First-principles data

1. a-Si₃N₄ with an areal density of 4.3 per nm² for NH₂ and 4.3 per nm² for NH, reaction N-H* + HfCp(NMe2)3 → N-Hf(C5H5)(NMe2)2* + HNMe2 (HfCp(NMe2)3 = (cyclopentadienyl)tris(dimethylamido)hafnium) at a full inhibitor layer of benzotriazole (bound by benzotriazole + NH2* → C6H4N3* + NH3; 3.4 per nm²), supercell area 1.16 nm², p_gas = 10 Pa: transition-state theory on ωB97M-V//r2SCAN+rVV10 (remark: not checked against measurements; from a constrained structure, not a true saddle; its edge-sharing tetrahedra may be unusually reactive; one patch of a glass that a learned potential made; the final products' energy is unknown; the slab has a lower form; with estimated vibrations) lg(r_net / s⁻¹) per site, competing pathways excluded, T = 150 °C -57.3, lg(r_net / s⁻¹) per site, competing pathways excluded, T = 250 °C -47.2, lg(r_net / s⁻¹) per site, competing pathways excluded, T = 350 °C -40.3
2. amorphous SiO2 with 4.1 OH per nm², reaction O-[C4H12NSi]* + Ti(NMe2)4 → O-Ti(NMe2)3* + [C4H12NSi]NMe2 (Ti(NMe2)4 = tetrakis(dimethylamido)titanium) at a full inhibitor layer of bis(dimethylamino)dimethylsilane (bound by SiMe2(NMe2)2 + H* → SiC4H12N* + C2H7N; 2.1 per nm²), less one molecule per cell,, 1.45 nm² cell, gas at 10 Pa: transition-state theory on HSE06-D3(BJ)//r2SCAN+rVV10 (remark: not checked against measurements; a higher saddle may lie on the way; an unconfirmed saddle; one patch of a glass that a learned potential made; the reference layer relaxed to a lower form; the slab has a lower form; with estimated vibrations) lg(r_net / s⁻¹) per site, competing pathways excluded, T = 150 °C -14.5, lg(r_net / s⁻¹) per site, competing pathways excluded, T = 250 °C -12.3, lg(r_net / s⁻¹) per site, competing pathways excluded, T = 350 °C -10.8
3. pristine Mo(110), reaction [C4H9S]* + TaCl5 → Cl* + [C4H9S]TaCl4 at a full inhibitor layer of butanethiol (bound by BuSH → C4H9S* + ½ H2; 5.9 per nm²), supercell area 1.54 nm², p_gas = 10 Pa: transition-state theory on r2SCAN+rVV10 (remark: not checked against measurements; an inhibitor lifts off the surface, over an unknown barrier; from a constrained structure, not a true saddle; includes a rearrangement of the surface; the separated products may be too high; the top may be a constrained point on the way into the layer; with estimated vibrations) lg(r_net / s⁻¹) per site, competing pathways excluded, T = 250 °C -14.2, lg(r_net / s⁻¹) per site, competing pathways excluded, T = 400 °C -11.1, lg(r_net / s⁻¹) per site, competing pathways excluded, T = 550 °C -9.1
4. bare Ru(0001), reaction RuCpEt(CO)2 → Ru(C5H5)Et(CO)* + CO* (RuCpEt(CO)2 = dicarbonyl(cyclopentadienyl)(ethyl)ruthenium) at a full inhibitor layer of acetylacetone (enol) (bound by Hacac → C5H7O2* + ½ H2; 2.5 per nm²), 1.57 nm² cell, gas at 10 Pa: transition-state theory on r2SCAN+rVV10 (remark: not checked against measurements; from a constrained structure, not a true saddle; the inhibitors move aside, over an unknown barrier; the product can fall back, so it assumes a further step that takes 1 s; with estimated vibrations) lg(r_net / s⁻¹) per site, competing pathways excluded, T = 150 °C -15.3, lg(r_net / s⁻¹) per site, competing pathways excluded, T = 250 °C -15.2, lg(r_net / s⁻¹) per site, competing pathways excluded, T = 350 °C -15.1